aqueous cleavage of the Si-O bond of Si(OH)3-OB(OH)2 (a cluster model of borosilicate glass) by F⁻ with NH4⁺, 3 additional explicit water molecules, 1 M preassociated etchant, associative pathway; ωB97M-V/SMD//B3LYP-D4 (remark: this method missed its lab check); gas-phase electronic contribution to the activation free energy at 25 °C -14.5 kJ mol⁻¹; implicit solvation contribution to the free energy barrier at 25 °C -13.9 kJ mol⁻¹; ΔZPE term of the free-energy barrier ΔG‡ at 25 °C 16.7 kJ mol⁻¹; thermal enthalpy contribution to ΔG‡ at 25 °C -4.7 kJ mol⁻¹; entropic component of the activation free energy (−TΔS, 25 °C) 64.9 kJ mol⁻¹
single W adatom on the Ru(0001) surface alloy with 25 at.% Ga in the outermost layer; transition-state theory on r2SCAN+rVV10 with PBEsol's prefactor (remark: not checked against measurements; the slab's magnetism may be an artefact; the added element's arrangement is assumed); k_hop per path along the easiest direction (T = 25 °C) 1.1e-11 s⁻¹; k_hop per path along the easiest direction (T = 100 °C) 5.8e-07 s⁻¹; k_hop per path along the easiest direction (T = 250 °C) 0.13 s⁻¹; k_hop per path along the easiest direction (T = 400 °C) 120 s⁻¹
a-In-Zn-O (cation ratio In:Zn = 1:5), O atom (neighbours Zn at 1.92 Å (which has 4 O), Zn at 2.01 Å (4 O), Zn at 2.07 Å (4 O), Zn at 2.12 Å (5 O)), defect-free, melt-quenched sample 6; HSE06 ΔSCF on r2SCAN geometries (remark: not checked against measurements; a learned potential made the glass); O 1s chemical shift in binding energy, referenced to the average of all O sites in the defect-free film -0.07 eV
a-In-Zn-O (cation ratio In:Zn = 1:2), O atom (neighbours Zn at 1.94 Å (which has 4 O), Zn at 1.98 Å (4 O), Zn at 2.02 Å (4 O), In at 2.13 Å (4 O); 2.59 Å from the defect) at an O vacancy holding two H (charge 0; as two H on metals; the missing O was bonded to 1 In and 3 Zn; nearest metals Zn at 1.8 Å, In at 1.8 Å, Zn at 2.2 Å, Zn at 2.7 Å and In at 3.2 Å); r2SCAN ΔSCF (remark: not checked against measurements; a learned potential made the glass); O 1s chemical shift in binding energy, referenced to the average of all O sites in the defect-free film 0.03 eV
I_Si in Ti₅Si₃(0001) (top surface layer, Si/Ti-terminated), relaxed I position: off-site; r2SCAN+rVV10 on rescaled rev-vdW-DF2 geometries (remark: the same calculation in rev-vdW-DF2 missed its lab check on pure metals; the slab may have a lower magnetic state); E_f(I_Si) vs. HI(g) − 0.5 H₂(g) and solid Si -1.15 eV
β-Si₃N₄(0001) with 6.0 NH₂/nm² and 6.0 NH/nm², band of the Si-N stretch of NH2 bonded to Hf and Si (the lower in wavenumber of 2 such; one mode per cell) at the reacting site after the step N-H* + HfBr4 → N-HfBr3* + HBr, cell area 1.5 nm²; DFT (PBEsol) (remark: not checked against measurements; the product may have lower forms; less sure, as it couples to atoms that were held); IR intensity per cell from the dynamic dipole normal to the surface 4.4 km/mol
Au (Fm3̄m), substitutional cobalt impurity; DFT (r2SCAN) (remark: not checked against measurements); dissolution energy of Co, referenced to bulk Co 0.42 eV
rutile TiO₂ (P4₂/mnm), manganese replacing titanium, net magnetization 4 μB (q = +1), 3 μB (q = 0); DD-r2SCAN (remark: the same atoms are lower as another defect; depends on the cell's size); ΔQ (+1/0) 3.64 amu^½ Å; largest atom displacement on changing charge state, +1/0 0.25 angstrom